Calculated properties

When Mo at the Zr position (site 3 of 3) in Zr₅C₃N₂ (space group No. 12) (on 1 of 15 sublattice sites) is calculated with r2SCAN, the substitution energy is 2.98 eV. We ran HSE06 on Ni at the Co position (14-fold site) in Ru₂RhCo₂Al₅ (space group No. 1) (on 1 of 6 sublattice sites) and found that its substitution energy is -0.76 eV. When Sn at the Nb position (next to 1 C and 5 N) in Ti₅Nb₃C₂N₆ (space group No. 6) (on 1 of 6 sublattice sites) is calculated with r2SCAN+SOC (remark: doubtful: it includes the strain energy of another functional's geometry), the substitution energy is 5.52 eV. We ran r2SCAN on Nb at the Hf position (6-fold site) in Hf₂Rh (space group No. 227) (on 1 of 16 sublattice sites) and found that its substitution energy is 0.71 eV. When Lu at the Ti position in α-PbO2-type titanium dioxide (on 1 of 16 sublattice sites) is calculated with HSE06 (remark: doubtful: it includes the strain energy of another functional's geometry), the substitution energy is 2.66 eV. We ran PBEsol on P at the C position (site 2 of 2) in Ti₈C₃N₄ (space group No. 12) (on 1 of 6 sublattice sites) and found that its substitution energy is 1.76 eV. We ran r2SCAN+rVV10 on Al at the Zn position (next to 1 Se and 3 Te) in ordered Mg₀.₂₅Zn₀.₇₅Se₀.₅Te₀.₅ (space group No. 156) (on 1 of 12 sublattice sites) and found that its substitution energy is 1.16 eV. When Hg substituting for In in NbMn4In (space group F-43m) (1 in 4) is calculated with PBEsol, the substitution energy is 0.61 eV. We ran HSE06 on Sc at the Ti position in a sheet of ordered Hf₀.₂₅Zr₀.₂₅Ti₀.₅S₂ (on 1 of 6 sublattice sites) (remark: doubtful: it includes the strain energy of another functional's geometry) and found that its substitution energy is 0.03 eV. We ran r2SCAN+SOC on Ir substituting for Mo in Mo2Ga2C (space group P63/mmc) (1 in 16) (remark: doubtful: it includes the strain energy of another functional's geometry) and found that its substitution energy is 1.06 eV. We ran r2SCAN on Au at the In position (site 2 of 2) in 3R-indium monoselenide (on 1 of 14 sublattice sites) (remark: doubtful: it includes the strain energy of another functional's geometry) and found that its substitution energy is 2.08 eV. We ran SOGGA11 on Pt at the Ge position in MnGaGe (space group No. 129) (on 1 of 8 sublattice sites) (remark: doubtful: it includes the strain energy of another functional's geometry) and found that its substitution energy is -0.87 eV. When Ge at the W position in 2H-tungsten diselenide (on 1 of 18 sublattice sites) is calculated with PET-OMat-S+D3(BJ) (machine-learned potential), the substitution energy is 3.43 eV. When Zn at the Au position (site 3 of 3) in Ca₂Au₄Ga₃Sn (space group No. 21) (on 1 of 12 sublattice sites) is calculated with HSE06 (remark: doubtful), the substitution energy is 0.70 eV. When Pb at the Al position (site 4 of 4) in MnAl₅ (space group No. 11) (on 1 of 30 sublattice sites) is calculated with r2SCAN, the substitution energy is 1.30 eV. We ran r2SCAN+SOC on Pb at the In position in ordered Ag₃In₀.₅Al₀.₅ (space group No. 148) (on 1 of 4 sublattice sites) (remark: doubtful: it includes the strain energy of another functional's geometry) and found that its substitution energy is 0.63 eV.